First-principles data

Task: estimate the DFT-PBEsol result for a neutral vacancy on the Pd sublattice in Mn<sub>2</sub>PdPt<sub>9</sub> (P4/mmm, tetragonal) (48-atom simulation cell, with respect to the elemental phases).
Answer: energy of formation 1.14 eV

Task: estimate the DFT-PBEsol result for a neutral Ni antisite on the Ir site in Al<sub>4</sub>IrNiRu<sub>4</sub> (P4mm, tetragonal) (40-atom simulation cell, with respect to the elemental phases).
Answer: energy of formation 0.14 eV

Task: estimate the DFT-PBEsol result for a neutral Y-on-Ga antisite in Y3CuGa2Al3 (P31m) (27-atom cell, from the pure elements).
Answer: energy of formation 3.55 eV

Task: estimate the DFT-r2SCAN result for a neutral Pd antisite on the Ag site in AgPdS<sub>4</sub>V<sub>2</sub> (P-3m1, trigonal) (32-atom simulation cell, with respect to the elemental phases).
Answer: energy of formation -0.23 eV

Task: estimate the DFT (LDA) result for a neutral vacancy on the Te sublattice (site 5 of 6) in Cd<sub>3</sub>Te<sub>8</sub>Zn<sub>5</sub> (Pmm2, orthorhombic) (32-atom simulation cell, with respect to the elemental phases) (remark: doubtful: it includes the strain energy of another functional's geometry).
Answer: energy of formation 3.03 eV

Q: What does DFT-r2SCAN give for a neutral Sc vacancy in MgSc2Au (P4/mmm) (32-atom cell, from the pure elements)?
A: The energy of formation is 1.52 eV.

Task: estimate the DFT-r2SCAN result for a neutral vacancy on the Si sublattice in C<sub>4</sub>Si<sub>2</sub>TaTi<sub>5</sub> (P-3m1, trigonal) (48-atom simulation cell, with respect to the elemental phases).
Answer: energy of formation 2.03 eV

Task: estimate the r²SCAN+rVV10 result for a neutral vacancy on the F sublattice (site 3 of 6) in BaBi<sub>2</sub>F<sub>12</sub> (P-1, triclinic) (30-atom simulation cell, with respect to the elemental phases).
Answer: energy of formation 2.27 eV